Simulation summary

| compound | case | method | remark | result |
|---|---|---|---|---|
| Al2O3/In0.5Ga0.5As(001) stack (As-terminated substrate) | Al atom (bonded to 1 F at 1.70 Å and 4 O at 1.82 to 2.03 Å; bonded to the added F; 2.3 Å into the amorphous Al2O3 from the interface) at an As dangling bond (backed by one As, one Ga and one In) with added F (charge -2; at the interface) in a stack | HSE06 ΔSCF | atoms' shifts narrowly missed their lab check; one small model of the interface; the alloy is an ordered stand-in; the passivant doesn't stay bonded at the defect; the defect has rebonded away from its first site; the frozen core made Al's shifts 12% off in test molecules | Al 2p CLS vs. mean BE inside defect-free a-Al2O3 -1.12 eV |
| CH3CH(CH2)CH3* on Al/Cu-terminated θ-CuAl2(101) | lateral cell area: 1.41 nm² | rev-vdW-DF2 | - | eΦ at an adsorbate coverage of 0.7 per nm² 4.45 eV; layer-averaged Bader charge of the adsorbates at a surface density of 0.7 nm⁻² -0.68 e; eΦ at an adsorbate coverage of 1.4 per nm² 4.33 eV; layer-averaged Bader charge of the adsorbates at a surface density of 1.4 nm⁻² -0.68 e; eΦ at an adsorbate coverage of 2.1 per nm² 4.20 eV; layer-averaged Bader charge of the adsorbates at a surface density of 2.1 nm⁻² -0.68 e |